Task: estimate the vdW-DF2 result for tetragonal Zn3GaCu2 (P-4m2) (lattice fixed to that of Cu2GaAl3).
Answer: DOS near EF (about ±0.2 eV) 0.324 states/eV per atom